Calculated properties

A Ga atom (bonded to 5 O; to 4 O without the defect; 3.61 Å from the defect) at interstitial H (charge -1; as H on metal; nearest metals Zn at 1.7 Å, Zn at 1.8 Å, Zn at 1.9 Å, Ga at 3.1 Å and Ga at 3.5 Å) in gallium zinc oxide (amorphous, 2 Ga per 1 Zn) was studied in LAK on r2SCAN geometries (remark: such values missed their lab check; a learned potential made the glass; usually not the lowest form at this charge; includes a lasting rearrangement of the glass; the sign means little, as η is near 1), where its C_Q (e²qQ/h) of ⁷¹Ga equals 15.6 MHz.
Within optB86b-vdW, an antiparallel bilayer of PtS2 sliding from AbC AcB to AbC BaC stacking (under a vertical pressure of 1 GPa, sites lettered from the bottom, anions in capitals) (remark: the same calculation in r2SCAN+rVV10 missed its lab check; sensitive to the choice of valence shells) is found to have a shear soliton width (Frenkel-Kontorova model) of 2.56 nm.